Calculated properties

According to HSE06 hybrid DFT, TaNb₂Ni₂Al₇ [Cm, No. 8] (remark: doubtful: it includes the strain energy of another functional's geometry) has a formation energy of -0.3 eV atom⁻¹. At the TASK level, Hf4SnS9Se [P3m1] (at 6 GPa) shows a reciprocal of the direction-averaged inverse hole effective mass of 0.360 mₑ. At the PET-OMat-S (machine-learned potential) level, Ag₇Cu₂Sn₃ [P3m1, No. 156] shows a lowest Γ-point phonon frequency excluding acoustic modes (imaginary reported as negative) of 10.40 cm^-1. According to HSE06+D3(BJ), HfNbSnS₆ [P3̄1c, No. 163] has a computed electronic band gap of 0.0 eV. According to HSE06 hybrid DFT, ordered Cd₀.₂₅Hg₀.₅Zn₀.₂₅Te [R3m, No. 160] has a formation energy of -0.4 eV atom⁻¹. At the r2SCAN+rVV10 level, alpha-plumbous oxide [P4/nmm, No. 129] (-1% uniaxial strain parallel to [110]) shows an a-axis length of 3.958 Å, a c of 5.053 Å, a mass per unit volume of 9.364 g/cc, a mean NN distance of 2.311 Å, a minimum first-shell distance around Pb of 2.311 Å and a maximum first-shell Pb–neighbour separation r_max of 2.311 Å. Measurements on unstrained PbO (litharge (tetragonal), P4/nmm) find a density of 9.3 g/cm³. Measurements on unstrained PbO (red, B10 type, P4/nmm) find a = 3.99, c = 5.02 Å. According to r2SCAN+D3(BJ), ordered Ga₀.₅In₀.₅N [P3̄m1, No. 164] has a V/N of 13 Å³/atom. At the DFT (PBEsol) level, AgCuZnSiS4 [I-4] shows an electron band mass of 0.19 mₑ.